DFT results

crystal, space group, method, result
Pd8FeV2, #12, r2SCAN+SOC, V orbital moment for magnetization along [1 0 −0.12] 0.009 Bohr magnetons; Fe orbital moment for magnetization along [1 0 −0.12] 0.069 Bohr magnetons; V orbital moment for magnetization along the b axis 0.017 Bohr magnetons; Fe orbital moment for magnetization along the b axis 0.065 Bohr magnetons
Ca2FeRh2, Immm, r2SCAN+SOC, orbital moment μL of Fe for spins parallel to the c axis 0.048 Bohr magnetons; Fe orbital moment for magnetization along [0.05 1 0] 0.068 Bohr magnetons
Ca3Ni7Pt2, R-3m, r2SCAN+SOC, orbital moment μL of Pt for spins parallel to the c axis 0.039 Bohr magnetons; orbital contribution to the Pt magnetic moment with spins oriented along the a axis 0.058 Bohr magnetons
AgPd2Cr, #123, r2SCAN+SOC, orbital moment μL of Cr for spins parallel to the c axis 0.000 Bohr magnetons; orbital contribution to the Cr magnetic moment with spins oriented along the a axis 0.003 Bohr magnetons
AlFe3C, #166, r2SCAN+SOC, orbital moment μL of Fe for spins parallel to the c axis 0.059 Bohr magnetons; orbital moment μL of Al for spins parallel to the c axis -0.003 Bohr magnetons; orbital contribution to the Al magnetic moment with spins oriented along the a axis 0.001 Bohr magnetons
RaMn2As2, I4/mmm, r2SCAN+SOC, orbital moment μL of Mn for spins parallel to the c axis 0.016 Bohr magnetons; orbital contribution to the Mn magnetic moment with spins oriented along the a axis 0.013 Bohr magnetons
AlNi6Cr, #123, r2SCAN+SOC, orbital moment μL of Cr for spins parallel to the c axis -0.005 Bohr magnetons; orbital contribution to the Cr magnetic moment with spins oriented along the a axis -0.001 Bohr magnetons
MgFe6Ge6, P6/mmm, r2SCAN+SOC, orbital moment μL of Fe for spins parallel to the c axis 0.055 Bohr magnetons; orbital contribution to the Fe magnetic moment with spins oriented along the a axis 0.055 Bohr magnetons
PtFe5Ti6, #65, r2SCAN+SOC, orbital moment μL of Pt for spins parallel to the c axis 0.042 Bohr magnetons
NiCoZr, #74, r2SCAN+SOC, Zr orbital moment for magnetization along the b axis -0.005 Bohr magnetons; Zr orbital moment for magnetization along [1 0 −0.63] -0.001 Bohr magnetons; Co orbital moment for magnetization along [1 0 −0.63] 0.069 Bohr magnetons; Ni orbital moment for magnetization along [1 0 −0.63] 0.005 Bohr magnetons
Al2Rh4NiMg, #123, r2SCAN+SOC, orbital moment μL of Rh for spins parallel to the c axis 0.018 Bohr magnetons; orbital contribution to the Rh magnetic moment with spins oriented along the a axis 0.015 Bohr magnetons
Rb3Hg2MnCl9, P-3m1, r2SCAN+SOC, Mn orbital moment for magnetization along [−0.23 −0.47 1] 0.003 Bohr magnetons; orbital contribution to the Mn magnetic moment with spins oriented along the a axis 0.003 Bohr magnetons
Pt2Ni3, #166, r2SCAN+SOC, orbital moment μL of Pt for spins parallel to the c axis 0.033 Bohr magnetons; orbital contribution to the Pt magnetic moment with spins oriented along the a axis 0.064 Bohr magnetons
Al2MnY6, #189, r2SCAN+SOC, orbital moment μL of Mn for spins parallel to the c axis 0.002 Bohr magnetons; orbital contribution to the Mn magnetic moment with spins oriented along the a axis 0.004 Bohr magnetons
CrScN2, #166, r2SCAN+SOC, Cr orbital moment for magnetization along [0.50 1 0.41] -0.021 Bohr magnetons; Cr orbital moment for magnetization along [0.50 1 −0.08] -0.019 Bohr magnetons
SnVSe2, P63/mmc, r2SCAN+SOC, orbital contribution to the Se magnetic moment with spins oriented along the a axis 0.002 Bohr magnetons; V orbital magnetic moment (spin quantization axis along [120]) -0.002 Bohr magnetons; Se orbital magnetic moment (spin quantization axis along [120]) 0.002 Bohr magnetons
ScMnLiCl6, #163, r2SCAN+SOC, orbital moment μL of Mn for spins parallel to the c axis 0.004 Bohr magnetons; Mn orbital magnetic moment (spin quantization axis along [1 −1 0]) 0.004 Bohr magnetons
Pt9RuFe2, #123, r2SCAN+SOC, orbital moment μL of Fe for spins parallel to the c axis 0.057 Bohr magnetons; orbital moment μL of Ru for spins parallel to the c axis 0.087 Bohr magnetons; orbital contribution to the Fe magnetic moment with spins oriented along the a axis 0.074 Bohr magnetons; orbital contribution to the Ru magnetic moment with spins oriented along the a axis 0.067 Bohr magnetons
RhCoZr2, #31, r2SCAN+SOC, orbital moment μL of Co for spins parallel to the c axis 0.050 Bohr magnetons
FePd6Pt5, Immm, r2SCAN+SOC, orbital moment μL of Fe for spins parallel to the c axis 0.056 Bohr magnetons; orbital contribution to the Fe magnetic moment with spins oriented along the a axis 0.052 Bohr magnetons
SnRhNiMn, #119, r2SCAN+SOC, orbital moment μL of Mn for spins parallel to the c axis 0.023 Bohr magnetons; orbital moment μL of Rh for spins parallel to the c axis 0.022 Bohr magnetons; orbital contribution to the Mn magnetic moment with spins oriented along the a axis 0.019 Bohr magnetons; orbital contribution to the Rh magnetic moment with spins oriented along the a axis 0.012 Bohr magnetons
Ni9Fe2V, #123, r2SCAN+SOC, orbital moment μL of Fe for spins parallel to the c axis 0.054 Bohr magnetons; orbital contribution to the Fe magnetic moment with spins oriented along the a axis 0.054 Bohr magnetons
GdTl2NaF6, #87, r2SCAN+SOC, orbital moment μL of Gd for spins parallel to the c axis 0.016 Bohr magnetons; Gd orbital magnetic moment (spin quantization axis along [110]) 0.016 Bohr magnetons
Ti4VMn, C2/m, r2SCAN+SOC, V orbital moment for magnetization along [1 0 0.69] -0.020 Bohr magnetons; Mn orbital moment for magnetization along [1 0 0.69] 0.008 Bohr magnetons; Mn orbital moment for magnetization along the b axis 0.008 Bohr magnetons